{"compound": "β-Si₃N₄(0001) slab with 6.0 NH₂ and 6.0 NH surface sites per nm²", "system": "reaction N-Zr(NMe2)3* + NH3 + NH3 → N-Zr(NH2)(NMe2)2* + HNMe2 + NH3 (co-reactant's ligand exchange; following N-H* + Zr(NMe2)4 → N-Zr(NMe2)3* + HNMe2; the grafted Zr is bonded to one NH and one NH2 of the surface), simulation cell of area 1.50 nm²", "method": "r²SCAN+rVV10", "change in zero-point energy from the adsorbed initial state to the transition state [eV]": -0.16, "ZPE correction to the TS energy (relative to separated reactants) [eV]": 0.03, "ZPE correction to the reaction energy from separated reactants to separated products [eV]": 0.06}
{"compound": "amorphous In-Ga-Zn oxide (In:Ga:Zn = 1:2:1)", "system": "Ga atom (neighbours O at 1.80, 1.84 and 1.92 Å; H at 1.59 Å; nearest metal Ga at 2.79 Å; 1.59 Å from the defect) at an O vacancy holding one H (charge -1; as H on metal; the missing O was bonded to 1 In and 2 Ga; nearest metals Ga at 1.9 Å, In at 2.0 Å, Ga at 2.5 Å, Zn at 2.7 Å and In at 3.1 Å)", "method": "r²SCAN ΔSCF", "remark": "not checked against measurements; a learned potential made the glass; metals trap two of the electrons, and in HSE06 such forms are almost never as stable as charge +1; includes a lasting rearrangement of the glass; without the cell's charged background, about 0.2 eV higher per unit of positive charge", "XPS chemical shift ΔEb of the Ga 2p level relative to its mean in the defect-free film [eV]": 0.13}
{"compound": "initially clean TiN(100) surface with Cl added to a coverage of 2.8 × 10¹⁴ cm⁻²", "system": "recoil ejection of TiCl from the surface, T = 0 K, supercell area 0.71 nm², one trajectory following a 8.573 eV outward normal recoil of the whole TiCl species, with its Ti atom 2.31 Å deeper than the topmost atom and 5 Ti–N bonds to the surface", "method": "r²SCAN molecular dynamics", "potential energy change ΔV at 13.32 fs along the trajectory [eV]": 0.90, "potential energy change ΔV at 24.46 fs along the trajectory [eV]": 2.30, "potential energy change ΔV at 39.51 fs along the trajectory [eV]": 4.31, "potential energy change ΔV at 59.11 fs along the trajectory [eV]": 5.60, "potential energy change ΔV at 84.37 fs along the trajectory [eV]": 6.69, "potential energy change ΔV at 118.05 fs along the trajectory [eV]": 7.31}
{"compound": "anatase TiO₂ co-doped with 1 In and 1 V on Ti sites per 16 formula units", "system": "lowest-energy configuration found, relaxed to zero stress, space group P1, parent anatase axes with a ≤ b, single domain at 0 K and constant strain", "method": "DFT-LDA", "remark": "the same calculation in r2SCAN+rVV10 missed its lab check; the cell is polar, so this may be a frozen ferroelectric's response", "minimum eigenvalue of the total (electronic + ionic) dielectric tensor": 27.4, "second-largest principal static dielectric constant": 45.6, "largest principal zero-frequency dielectric constant": 70.9}
{"compound": "α-Al₂O₃", "system": "Zr substituting for Al, total magnetization (μB): 0 for q = +1, 1 for q = 0", "method": "HSE06 hybrid DFT", "(+1/0) CTL above the VBM [eV]": 6.14, "(+1/0) CTL below the CBM [eV]": 1.97}
{"compound": "Al(C₂H₅)₂I on Al/Cu-terminated η2-CuAl(001) (axis setting b < c < a)", "method": "rev-vdW-DF2", "remark": "this method missed its lab check", "ΔE_ads (negative for stable adsorption) [eV]": -1.91, "energy of formation from Al(s), CH₄(g), HI(g) and H₂(g) [eV]": -0.07}
{"compound": "NbB₂", "space_group": "P6/mmm", "system": "added Cr atom, having replaced one B by kick-out, that B pushed off its site", "method": "r2SCAN meta-GGA", "Cr magnetic moment [Bohr magnetons]": 0, "relaxation volume ΔV_rel [Å3]": 19.3, "nearest Cr–B separation [Å]": 1.95}
{"compound": "SiO₂(0001) (α-quartz, initially bare, Si-O-Si terminated) after O → 2 Cl substitution at 1.4 sites/nm²", "system": "reaction O(surface) + Cl2(g) → 2 Cl(surface) + 1/2 O2(g), cell area 1.44 nm²", "method": "RPBE//r²SCAN+rVV10", "remark": "not checked against measurements; a rebuilt layer, which a real surface needn't reach", "integral reaction energy at this coverage, averaged from zero coverage [eV]": 0.37}
{"compound": "hexagonal La₂O₃", "space_group": "P-3m1", "system": "Ge substituting for La, total magnetic moment 1 μB for q = 0 and 0 μB for q = -1, metastable configuration at q = 0", "method": "HISS", "remark": "one charge is never the lowest (negative U); the host also self-traps holes; such values missed their lab check", "classical (Franck-Condon) emission energy for radiative hole capture at charge -1 [eV]": 1.60, "vertical hole photoionization energy of the defect in charge state 0 [eV]": 4.42}
{"compound": "As at the Σ5 (310)[001] symmetric tilt grain boundary in bcc Mo", "system": "one solute atom per 0.78 nm²", "method": "r2SCAN meta-GGA", "remark": "not checked against measurements", "FS segregation energy with the solute in its most stable site on either fracture surface, substitutional site in bulk Mo as zero (negative = bound) [eV]": -3.37}
{"compound": "amorphous indium gallium oxide with an atomic In:Ga ratio of 1:1", "system": "O atom (bonded to 2 In and 1 Ga; 3.77 Å from the defect) at interstitial H (charge +1; as a hydroxyl; nearest metals Ga at 2.4 Å, Ga at 2.7 Å, In at 2.8 Å, In at 2.8 Å and In at 2.8 Å)", "method": "HSE06 on r²SCAN geometries", "remark": "such values missed their lab check; a learned potential made the glass", "¹⁷O NMR quadrupolar coupling parameter C_Q [MHz]": 4.98}
{"compound": "bare Si(111), with adatoms and rest atoms (2×2)", "system": "surface Si atom (bonded to 3 Si, and to O of the adsorbate; 0.2 Å above the adsorbate-free surface's top heavy atom) beside reacted acetic acid (inserted into a surface Si-Si bond), coverage 0.65 per nm²", "method": "PBEsol ΔSCF on r²SCAN+rVV10 geometries", "remark": "the real surface's full reconstruction is left out; other products may be lower", "EB(Si 2p3/2) (adsorbate-free surface E_vac = 0, calibrated to one experimental line) [eV]": 105.27, "Si 2p3/2 BE shift from the substrate signal [eV]": 1.04}
{"compound": "Si₂H₆* → 2 SiH₃* on acac-precovered Ru(0001) (2.5 acac/nm²)", "system": "1.59 nm² cell, acac: acetylacetonate", "method": "RPBE//rev-vdW-DF2", "remark": "not checked against measurements; an adsorbate has partly split; an adsorbed state may be short-lived; it may split as it lands", "reaction energy with each species adsorbed separately [eV]": -0.16}
{"compound": "splitting of adsorbed SiBr₃CH₃ into adsorbed SiBr₂CH₃ and one bromine adatom on the silicon-terminated (10-11) plane of hexagonal MoSi₂", "method": "r²SCAN+rVV10//rev-vdW-DF2", "remark": "not checked against measurements; the surface itself rearranges", "reaction energy with each species adsorbed separately [eV]": -1.03}
{"compound": "amorphous indium zinc oxide with an atomic In:Zn ratio of 5:1", "system": "O atom (bonded to 3 In and 1 Zn; 2.95 Å from the defect) at an O vacancy holding two H (charge 0; as two H on metals; the missing O was bonded to 2 In and 1 Zn; nearest metals Zn at 2.0 Å, In at 2.2 Å, In at 2.5 Å, Zn at 2.7 Å and In at 3.5 Å)", "method": "LAK on r²SCAN geometries", "remark": "such values missed their lab check; a learned potential made the glass; includes a lasting rearrangement of the glass", "¹⁷O NMR quadrupolar coupling parameter C_Q [MHz]": -3.04}
{"compound": "interstitial oxygen near the interface of SiO₂ with Si₀.₇₅Ge₀.₂₅(001) pseudomorphically strained to Si", "system": "Si₀.₇₅Ge₀.₂₅, 1.8 Å from interface 1, bonding to Si: 2 at charge 0, 2 at charge -2", "method": "r2SCAN meta-GGA", "remark": "one site in one model; shallow levels aren't counted; the defect moves or rebonds away from this site", "stable charge from the valence band maximum to the conduction band minimum of Si₀.₇₅Ge₀.₂₅ [e]": 0.00}
{"compound": "C on Si's site near the interface of SiO2 on 4H-SiC(11-20)", "system": "2.0 Å into the amorphous SiO2 from interface 2, at a site bonded to 1 C + 3 O", "method": "r2SCAN meta-GGA", "remark": "one site in one model; includes a wider rearrangement of the stack; its depth differs with its charge; the same calculation in HSE06 missed its lab check", "U_eff = E(q+1) + E(q−1) − 2E(q) at q = +1 [eV]": 1.61}
{"compound": "reaction Rh(C2H4)2(acac)* → Rh(C2H4)(acac)* + C2H4* on Rh(211) precovered with 5.6 CH3 per nm²", "system": "1.78 nm² cell, acac: acetylacetonate", "method": "rev-vdW-DF2", "remark": "DFT didn't follow the whole path", "Rh-C separation at the saddle point for the dissociating bond [Å]": 2.65, "magnitude of the imaginary frequency at the transition state in the rigid-slab approximation [cm-1]": 22, "q_ads(TS), net Bader charge [e]": -0.26, "change in forward activation energy on including zero-point energy [eV]": -0.04}
{"compound": "an extra Zr atom in amorphous TaC", "system": "relaxed from the largest voids, mean over sites", "method": "PBEsol on r²SCAN geometries", "remark": "the same calculation in r2SCAN missed its lab check; a learned potential made the glass; an estimate, as the glass settled further at some sites; the glass settled further at some sites; single hops understate the barrier to diffusion", "solution energy at the easiest hop's saddle against bulk Zr [eV]": 0.31}
{"compound": "wurtzite GaN", "space_group": "P6₃mc", "system": "Li-Fe pair (Liᵢ–Fe(Ga)), charge 0, spin 2, about Cs symmetry, nucleus: Ga with 4 N at 1.92 to 2.00 Å and 1 Li at 2.36 Å, 3.39 Å from the atom with the most spin, mean of 2 alike", "method": "DD-PBE0 on HSE06 geometries", "CQ(⁶⁹Ga) [MHz]": 17.6, "N↑ − N↓ in the atom's Voronoi cell [electrons]": 0.005}
{"compound": "R3m InGaZnO₄ with 11.1% of the Zn atoms replaced by La (1.4×10²¹ cm⁻³)", "system": "crystal with separate Ga and Zn layers, neutral dopants in a periodic supercell, undoped r2SCAN lattice parameters, without SOC", "method": "r2SCAN meta-GGA", "remark": "not checked against measurements", "Ω_cell × rms electron–dopant matrix element Mkk′ for k and k′ 0.73 Å⁻¹ apart at 1.51 eV from the band edge [eV Å³]": 12}
{"compound": "amorphous In-Ga oxide (In:Ga = 2:1)", "system": "Ga atom (bonded to 5 O; 3.13 Å from the defect) at interstitial H (charge -1; as a hydroxyl; nearest metals Ga at 2.4 Å, In at 2.5 Å, In at 2.7 Å, In at 2.7 Å and In at 2.8 Å)", "method": "LAK on r²SCAN geometries", "remark": "such values missed their lab check; a learned potential made the glass; metals trap two of the electrons, and in HSE06 such forms are almost never as stable as charge +1", "⁷¹Ga NMR quadrupolar coupling parameter C_Q [MHz]": -15.1}
{"compound": "rutile (TiO₂)", "system": "Ru substituting for Ti, total magnetic moment 3 μB for q = +1 and 2 μB for q = 0, metastable configuration at q = +1", "method": "r2SCAN meta-GGA", "remark": "the carrier changes its orbital on the way; depends on the cell's size; the host also self-traps holes; such barriers missed their lab check, and real ones can be far lower", "Eb,p (classical, CC diagram, q = 0 before capture) [eV]": 0.05, "hole capture barrier from Marcus theory (initial charge state 0) [eV]": 0.06}
{"compound": "a-In–Ga–Zn–O with cation ratio In:Ga:Zn = 2:1:3", "system": "O atom (neighbours Zn at 1.95 Å (which has 4 O), Zn at 1.98 Å (4 O), Zn at 1.98 Å (4 O), Zn at 2.04 Å (4 O)), defect-free quenched configuration #4, spectral broadening 1 eV, measured ZnO peak used as the energy calibration standard", "method": "r²SCAN with a full core hole", "remark": "such values missed their lab check; a learned potential made the glass", "O K-edge absorption threshold (taken at a cross-section of 0.25 Mb) [eV]": 531.95, "O K-edge XAS centroid (528–548 eV) [eV]": 538.60, "O K-edge XANES peak energy (peak 1 of 3) [eV]": 533.7, "E_peak (O K-edge XAS, 2nd of 3 peaks) [eV]": 537.5, "O K-edge absorption peak energy (3rd of 3 peaks) [eV]": 543.9}
{"compound": "tetragonal P42/nmc phase of HfO₂ with Ca on 3.12% of the cation sublattice, 1.56% of O sites vacant for charge compensation and a further 3.12% vacant without compensation", "system": "zero external stress, random alloy modelled by one Hf₃₁CaO₆₁ SQS", "method": "r²SCAN+rVV10", "remark": "the tetragonal cell is distorted, and is tetragonal only on average", "effective coordination number of Ca": 6.5, "average bond distance of Ca to its bonded neighbors [Å]": 2.348, "effective coordination number of Hf": 6.4, "average bond distance of Hf to its bonded neighbors [Å]": 2.131, "effective coordination number of O": 3.4, "average bond distance of O to its bonded neighbors [Å]": 2.136}
{"compound": "gas-phase oxidative addition of H₂S to PtCl₂(CO)₂ to form PtH(SH)Cl₂(CO)₂", "method": "ωB97M-V//ωB97X-D3(BJ)", "remark": "this method missed its lab check on transition metals' reaction enthalpies", "enthalpy change of the reaction at 298 K [kJ/mol]": 98.3, "Gibbs free energy of reaction at 100 °C and 1 bar [kJ/mol]": 149.6, "Gibbs free energy of reaction at 200 °C and 1 bar [kJ/mol]": 163.6, "Gibbs free energy of reaction at 300 °C and 1 bar [kJ/mol]": 177.5, "Gibbs free energy of reaction at 400 °C and 1 bar [kJ/mol]": 191.2}
{"compound": "otherwise H-covered 3C-SiC(001)-2×1", "system": "reaction H(g) + CH3* → CH2* + H2(g) (abstraction by a radical) at a surface Si atom, a neighbouring Si bears H, 1.52 nm² cell", "method": "RPBE//r²SCAN+rVV10", "remark": "r2SCAN+rVV10 missed its lab check on barriers; a lower path may exist; the surface has already gained unpaired spins", "forward reaction barrier from the adsorbed state [eV]": 0.77}
{"compound": "clean (2×2)-reconstructed GaAs(111)A surface", "system": "neutral Si atom on As's site, surface supercell of 1.66 nm²", "method": "r²SCAN+rVV10", "remark": "this method missed its lab check; a carrier lies partly on the slab's underside", "segregation energy from layer 6 to a fourfold site in layer 2, negative if favored [eV]": -0.07, "energy change on moving the atom from the sixth atomic layer to a threefold second-layer site, negative if favourable [eV]": 0.11, "E_seg, 6th → 4th layer (negative if favorable) [eV]": -0.03}
{"compound": "gaseous Cr(CO)4(NCMe)", "system": "name: (acetonitrile)tetracarbonylchromium", "method": "binary-encounter-Bethe (BEB) theory on G0W0 levels//ωB97X-D3(BJ)", "remark": "not checked against measurements", "electron-impact TICS at 50 eV [Å²]": 21.7, "electron-impact TICS at 70 eV [Å²]": 23.8, "electron-impact TICS at 100 eV [Å²]": 24.0, "electron-impact TICS at 200 eV [Å²]": 20.3, "electron-impact TICS at 500 eV [Å²]": 12.6, "electron-impact TICS at 1000 eV [Å²]": 7.81}
{"compound": "gaseous RuH(iPr-amd)(CO)2⁺", "system": "cation of: dicarbonyl(N,N'-diisopropylacetamidinato)hydridoruthenium", "method": "ωB97M-V//ωB97X-D3(BJ)", "ground state multiplicity M": 2}
{"compound": "Ca-Hf codoped zincblende Al₀.₇₅Sc₀.₂₅N with 4.17% and 4.17% of the cations replaced, respectively", "system": "zero external stress, random alloy modelled by one Al₃₂Sc₁₂Hf₂Ca₂N₄₈ SQS", "method": "DFT (PBEsol)", "remark": "not checked against measurements", "relative energy (wurtzite phase = 0) [meV per formula unit]": 118.2}
{"compound": "amorphous gallium zinc oxide with an atomic Ga:Zn ratio of 5:1", "system": "O atom (of a hydroxyl; neighbours Ga at 1.86 Å (which has 5 O), Ga at 1.94 Å (5 O); H at 0.997 Å; 1.0 Å from the defect) at interstitial H (charge +1; as a hydroxyl; nearest metals Ga at 2.3 Å, Ga at 2.3 Å, Ga at 2.5 Å, Ga at 3.3 Å and Ga at 3.3 Å), smeared by 1 eV, energy axis anchored to the peak position measured for ZnO", "method": "r²SCAN with a full core hole", "remark": "not checked against measurements; a learned potential made the glass", "absolute height of the 1st of 3 peaks in the oxygen K-edge absorption spectrum [Mb]": 1.00, "O K-edge absorption cross section at the 2nd of 3 peaks [Mb]": 1.07, "absolute height of the 3rd of 3 oxygen K-edge absorption peaks [Mb]": 0.45}